First-principles data

| Formula | Theory | Remark | Base-10 logarithm of the doping limit per cm³ |
|---|---|---|---|
| BP, doped with 10^19.6 cm⁻³ Be, grown at 1100 °C with anion share 0.5 | VASP (PBEsol with hybrid band edges) | in holes, at the solubility limit | 18.64 |
| solid solution of 50% Si in Ge grown at 900 °C and containing 10^18.7 B dopant atoms per cm³ | VASP (PBEsol with hybrid band edges) | in holes, at the solubility limit | 19.31 |
| 4H-SiC, doped with 10^20.3 cm⁻³ Al, grown at 2200 °C with anion share 1 | VASP (PBEsol with hybrid band edges) | in holes, at the solubility limit | 18.02 |
| crystal of MoSe2 with niobium doping of 10^15.3 per cm³, thermally annealed at 650 °C following 675 °C growth at anion share 0.6 under hydrogen at 10^−0.5 bar | VASP (PBEsol with hybrid band edges) | in holes, at the solubility limit | 20.66 |
| GaAs, doped with 10^18.5 cm⁻³ Zn, grown at 900 °C with anion share 0.5 | Our DFT code (r²SCAN) | in holes, at the solubility limit | 20.67 |
| solid solution of 35% Si in Ge grown at 900 °C and containing 10^19.5 Ga dopant atoms per cm³ | VASP (PBEsol) | in holes, at the solubility limit | 20.81 |
| GaSb–GaAs alloy (45% GaAs) doped with Zn to 10^17.8 cm⁻³, grown at 450 °C, anion share 0.5 and a hydrogen partial pressure of 10^−1 bar, with a post-growth anneal at 450 °C | HSE (33% exact exchange) defect energies in mass action | in holes, at the solubility limit | 19.87 |
| gallium-doped germanium with a dopant concentration of 10^19.7 cm⁻³, grown at 900 °C under a hydrogen partial pressure of 10^−2.5 bar | VASP (PBEsol) | in holes, at the solubility limit | 20.96 |
| GaP–GaAs alloy (25% GaAs) doped with Be to 10^17.25 cm⁻³, grown at 800 °C, anion share 0.4 and a hydrogen partial pressure of 10^−1 bar, with a post-growth anneal at 475 °C | VASP (PBEsol with hybrid band edges) | in holes, at the solubility limit | 19.21 |
| SnSe with 10^19.3 sodium dopant atoms per cubic centimetre, synthesized at 490 °C with the anion share set to 1 | VASP (PBEsol) | in holes, at the solubility limit | 20.63 |
| 4H-SiC co-doped with Al (10^20.4 cm⁻³) and Ge (10^20.5 cm⁻³) and grown at 1750 °C with an anion share of 0.8 | VASP (PBEsol with hybrid band edges) | in holes, at the solubility limit | 17.64 |
| P/F-codoped WS2 (50% WSe2, N_P = 10^18 cm⁻³, N_F = 10^19.1 cm⁻³, T_growth = 600 °C, anion share = 0.7) | VASP (PBEsol with hybrid band edges) | in holes, at the solubility limit | 17.12 |
| WSe2, doped with 10^18 cm⁻³ Ta, grown at 1000 °C with anion share 0.1 | VASP (PBEsol with hybrid band edges) | in holes, at the solubility limit | 20.76 |
| SnS with 10^20.3 sodium dopant atoms per cubic centimetre, synthesized at 700 °C with the anion share set to 1 | HSE (33% exact exchange) defect energies in mass action | in holes, at the solubility limit | 20.23 |
| Si with 25% Ge, doped with 10^16.7 cm⁻³ Al and 10^17 cm⁻³ C, grown at 600 °C with 10^−1 bar of hydrogen, annealed at 300 °C | VASP (PBEsol with hybrid band edges) | in holes, at the solubility limit | 17.85 |
| CdTe, doped with 10^16.65 cm⁻³ Na, grown at 800 °C with anion share 0.2 | Our DFT code (r²SCAN) | in holes, at the solubility limit | 17.43 |
| silicon–germanium containing 30% germanium and 10^18.65 aluminum atoms/cm³, annealed at 725 °C following growth at 900 °C in a hydrogen ambient of 10^−1.5 bar | VASP (PBEsol with hybrid band edges) | in holes, at the solubility limit | 19.48 |
| crystal of GaAs with beryllium doping of 10^20 per cm³, thermally annealed at 400 °C following 750 °C growth at anion share 0.6 under hydrogen at 10^−1 bar | VASP (PBEsol) | in holes, at the solubility limit | 20.73 |
| GaAs–AlAs alloy (5% AlAs) doped with Mg to 10^16.8 cm⁻³, grown at 550 °C, anion share 0.65 and a hydrogen partial pressure of 10^−0.5 bar, with a post-growth anneal at 550 °C | VASP (PBEsol with hybrid band edges) | in holes, at the solubility limit | 17.65 |
| GaP with 10^18.95 beryllium dopant atoms per cubic centimetre, synthesized at 1000 °C with the anion share set to 0.45 | VASP (PBEsol) | in holes, at the solubility limit | 20.49 |
| ZnTe, doped with 10^16.9 cm⁻³ Cu, grown at 520 °C with anion share 1 | VASP (PBEsol) | in holes, at the solubility limit | 20.06 |
| ZnTe-based alloy (CdTe fraction: 20%, dopant: Li, doping level: 10^18.9/cm³, growth temp.: 950 °C, anion share: 1) | VASP (PBEsol with hybrid band edges) | in holes, at the solubility limit | 18.53 |
| ZnTe co-doped with 10^18.3 cm⁻³ P and 10^17 cm⁻³ Cl and grown at 625 °C with an anion share of 0.8 | Our DFT code (r²SCAN) | in holes, at the solubility limit | 19.07 |
| MoS2 with 10^20.3 niobium dopant atoms per cubic centimetre, synthesized at 700 °C with the anion share set to 0.85 | Our DFT code (r²SCAN) | in holes, at the solubility limit | 20.63 |